Q: What does PBEsol on HSE06 geometries give for the strontium–tungsten complex (Sr_Hf–W_Hf) in monoclinic HfO2 in P21/c (defect charge +1, electron spin 1/2, point symmetry ~C1) (remark: this charge is never the stable one)?
A: The summed spin population Σρ(Hf) is -0.02 electrons, the summed spin population Σρ(O) is 1.00 electrons, the summed spin population Σρ(Sr) is 0.02 electrons and the summed spin population Σρ(W) is 0.00 electrons.